1. titanium diffusion along the (10-12)[1-210] symmetric tilt grain boundary in hexagonal close-packed ruthenium: r²SCAN (remark: this method missed its lab check) Em(Ti_Ru–V_Ru) along [1-210] 2.23 eV, Em(Ti_Ru–V_Ru) along [10-1-1] 2.71 eV, Ti interstitial(cy) migration barrier along [1-210] 0.67 eV